DFT results

formula	symmetry	system	method	remark	result	measured
NiRu	P4/mmm, no. 123	-	SevenNet-l3i5 (machine-learned potential)	-	formation energy 0.16 eV/atom	-
TaNbN	P31m, no. 157	neutral tantalum vacancy, 27-atom cell	WC	-	density of states within about 0.4 eV of the Fermi level 0.390 states/eV per atom	-
GaAl3As4	P1, no. 1	neutral gallium vacancy, 32-atom cell	revTPSS	-	theoretical widest gap near the Fermi level 1.235 eV; theoretical gap between filled and empty levels 0.000 eV	undoped Ga0.25Al0.75As (alloy, F-43m): band gap = 2.0 eV (300 K, indirect, Schottky barrier photoresponse)
In2Ga2P3Bi(010)	Cm, no. 8	6.1 Å film	PBEsol	-	surface energy 0.56 J/m2	-
vacancy-ordered double perovskite Cs2PdI6	-	platinum atom occupying a palladium lattice site, 1 in 4	r2SCAN	doubtful: it includes the strain energy of another functional's geometry	substitution energy -0.41 eV	-
Ru2Sb2TeS	P2_1, no. 4	-	PET-OMat-S (machine-learned potential)	-	formation energy -0.33 eV/atom	-
SnGe2SiO8	C2/m	neutral Sn-on-Ge antisite, 36-atom cell, from the pure elements	r2SCAN	-	formation energy 0.33 eV	-
copper indium oxide	P3m1, no. 156	-	PBEsol	-	lattice constant a 3.429 Å; lattice constant c 5.350 Å; density 6.411 g/cm³; mean distance to the nearest neighbour 2.060 Å; shortest distance between two atoms 2.002 Å	-
β-titanous chloride	-	neutral titanium vacancy, 24-atom cell	PBE+D3(BJ)	-	largest spin moment on one atom 0.000 μB	-
AgAu3Hg4Te4I4	Pm	-	PBEsol	-	mean distance from Ag to its 5 nearest neighbours 2.840 Å; mean distance from Au to its 5 nearest neighbours 2.856 Å	-
CsBiF6	R-3	(11-20) surface, 8.0 Å film	PBEsol	-	surface energy 0.07 J/m2	-
kyanite (Al2SiO5)	P-1, no. 2	neutral aluminum vacancy (site 3 of 4), 32-atom cell, from the pure elements	r2SCAN+D4	doubtful: it includes the strain energy of another functional's geometry	formation energy 13.94 eV	-